First-principles data

When C54 NbSi2 (0 0 1) (slab: large) is calculated with RPBE, the adsorption energy of H by RPBE is -0.24 eV. We ran RPBE on N35 Ti29 (0 0 1) in I4/m (slab: large) and found that its adsorption energy of H by RPBE is -0.63 eV. We ran RPBE on Al4 Co5 Fe1 (1 1 0) in P4/mmm and found that its adsorption energy of H by RPBE is -0.58 eV, its adsorption energy of OH by RPBE is -0.42 eV and its adsorption energy of H less that of OH by RPBE is -0.16 eV. When As1 Pd1 Sr1 (10-12) in P6_3/mmc is calculated with RPBE, the adsorption energy of H by RPBE is -0.06 eV. We ran RPBE on In2 Mg1 Ni1 (0 1 0) in Cmcm and found that its adsorption energy of H by RPBE is 0.22 eV, its adsorption energy of S by RPBE is -1.55 eV and its adsorption energy of H less that of S by RPBE is 1.77 eV. We ran RPBE on the (112) surface of Ta2Si in I4/mcm (slab: large) and found that its adsorption energy of H by RPBE is -1.12 eV. We ran RPBE on Cu2 O15 V6 (0 1 0) in P-1 (remark: relaxed again to a volume 23% larger than its try's) and found that its adsorption energy of H by RPBE is -0.24 eV, its adsorption energy of S by RPBE is 0.41 eV and its adsorption energy of H less that of S by RPBE is -0.64 eV. When Be9 Cu4 Pd5 in P4/mmm is calculated with RPBE, the adsorption energy of H by RPBE is -0.32 eV. When As6 Ca6 Ni2 Zn3 (0001) in P-62m is calculated with RPBE (remark: relaxed again to a volume 9% larger than its try's), the adsorption energy of H by RPBE is -0.88 eV. We ran RPBE on Hf2 O1 Zr2 (1 0 0) in P4/mmm and found that its adsorption energy of H by RPBE is -0.73 eV. When the (110) surface of Ir4Zn3Ga in Im-3m is calculated with RPBE, the adsorption energy of H by RPBE is -0.55 eV, the adsorption energy of OH by RPBE is 0.47 eV and the adsorption energy of H less that of OH by RPBE is -1.02 eV. We ran RPBE on the (001) surface of Mg5Pt6Hg in P4/mmm and found that its adsorption energy of H by RPBE is -0.24 eV. When Hg7 Mg8 Ti1 (01-12) in R3m is calculated with RPBE, the adsorption energy of H by RPBE is -0.13 eV. When Cu1 Ni1 O2 (01-12) in R-3m is calculated with RPBE, the adsorption energy of H by RPBE is -0.54 eV, the adsorption energy of OH by RPBE is 1.12 eV and the adsorption energy of H less that of OH by RPBE is -1.66 eV. We ran RPBE on famatinite Cu3SbS4 in I-42m (remark: −0.72 eV on another face) and found that its adsorption energy of H by RPBE is -0.49 eV. When Al4 Cu1 Fe3 (1 2 0) in P1 is calculated with RPBE, the adsorption energy of H by RPBE is -0.37 eV, the adsorption energy of N by RPBE is -0.72 eV and the adsorption energy of H less that of N by RPBE is 0.35 eV. When Ge2 Mg1 Ni2 (11-20) in P-3m1 is calculated with RPBE, the adsorption energy of H by RPBE is -0.05 eV. When Cu7 In1 Pd24 S14 (0 0 1) in Cm is calculated with RPBE, the adsorption energy of H by RPBE is -0.08 eV. When Si2 Ti1 in I4_1/amd is calculated with RPBE, the adsorption energy of H by RPBE is -0.15 eV. When Al1 Pt8 (3 0 1) in I4/mmm is calculated with RPBE, the adsorption energy of H by RPBE is -0.35 eV, the adsorption energy of OH by RPBE is 0.12 eV and the adsorption energy of H less that of OH by RPBE is -0.47 eV. We ran RPBE on Mo3 Nb1 O8 (0 1 -1) in P1 (slab: large) and found that its adsorption energy of H by RPBE is -0.59 eV. When Ba19Se21 in P-1 (slab: large) is calculated with RPBE, the adsorption energy of H by RPBE is -0.23 eV. When Bi1 Ge2 Pd6 (11-22) in P-62m is calculated with RPBE, the adsorption energy of H by RPBE is -0.36 eV. When Rh1 Si1 Te1 (0 0 1) in Pbca is calculated with RPBE, the adsorption energy of H by RPBE is 0.35 eV. When Mn3 O8 V3 (0 0 1) in C2/m is calculated with RPBE, the adsorption energy of H by RPBE is -0.44 eV, the adsorption energy of OH by RPBE is -1.05 eV and the adsorption energy of H less that of OH by RPBE is 0.61 eV. We ran RPBE on B1 Pd5 in P2_1/c and found that its adsorption energy of H by RPBE is -0.26 eV, its adsorption energy of S by RPBE is -1.33 eV and its adsorption energy of H less that of S by RPBE is 1.07 eV. We ran RPBE on the (0001) surface of Na2Pt3P in R-3m and found that its adsorption energy of H by RPBE is -0.26 eV, its adsorption energy of OH by RPBE is 0.22 eV and its adsorption energy of H less that of OH by RPBE is -0.48 eV. We ran RPBE on Pd6 Si1 Te2 (10-10) in P-62m and found that its adsorption energy of H by RPBE is 0.00 eV. When Si3 Zr2 (0 0 1) in Pmma (slab: large) is calculated with RPBE, the adsorption energy of H by RPBE is -0.16 eV, the adsorption energy of OH by RPBE is -0.69 eV and the adsorption energy of H less that of OH by RPBE is 0.52 eV. When Heusler ScAg2In (1 1 0) (slab: large) is calculated with RPBE, the adsorption energy of H by RPBE is -0.22 eV, the adsorption energy of CO by RPBE is -1.09 eV and the adsorption energy of H less that of CO by RPBE is 0.87 eV. When Co1 Ni2 (0001) in P6_3/mmc is calculated with RPBE, the adsorption energy of H by RPBE is -0.31 eV. When Co1 Zn3 (1 1 2) in I4/mmm (slab: large) is calculated with RPBE (remark: relaxed again to a volume 9% larger than its try's), the adsorption energy of H by RPBE is -0.23 eV, the adsorption energy of CH3 by RPBE is 1.07 eV and the adsorption energy of H less that of CH3 by RPBE is -1.30 eV.